First-principles data

Formula; Symmetry; Case; Theory; Remark; Formation energy [eV]
HfTiInN; P-3m1; neutral Ti-on-In antisite, 32-atom cell, from the pure elements; DFT-HSE06; doubtful: it includes the strain energy of another functional's geometry; 0.88